Simulation summary

Task: estimate the DFT (PBEsol) result for ordered Ta0.5Nb0.5P (Imm2).
Answer: DOS within ~0.4 eV of EF 0.247 states/eV per atom

Q: What does PW91 give for BaSr2Nb3O9 (P-3m1)?
A: The DOS within ~0.4 eV of EF is 0.240 states/eV per atom.

Q: What does DFT (PBE) give for a neutral H interstitial defect (H_i) in ZrN (I4/mmm) ((001)-oriented, in-plane biaxial strain of -0.75%, supercell size 32 atoms)?
A: The DOS within ~0.4 eV of EF is 0.309 states/eV per atom.

Task: estimate the r2SCAN meta-GGA result for Ag6AlSn (Pmm2).
Answer: DOS within ~0.4 eV of EF 0.279 states/eV per atom

Task: estimate the r2SCAN meta-GGA result for Cr3Si-type Nb3Al.
Answer: DOS within ~0.4 eV of EF 1.226 states/eV per atom

Task: estimate the r2SCAN+D3(BJ)+SOC result for a neutral vacancy on the Si sublattice (V_Si) (next to 2 Ge, 3 Si and 5 W) in ordered WGe0.5Si1.5 (Cmmm) (supercell size: 24 atoms).
Answer: DOS within ~0.4 eV of EF 0.309 states/eV per atom

Q: What does RPBE give for Ag substituting for Au in AuInSn2 (P4mm) (25% Ag) (remark: doubtful)?
A: The DOS within ~0.4 eV of EF is 0.411 states/eV per atom.

Task: estimate the DFT (PBE) result for In substituting for Ge in BaTiGe (P4/nmm) (under -1.6% of biaxial strain in the (001) plane, 12.5% In).
Answer: DOS within ~0.4 eV of EF 1.266 states/eV per atom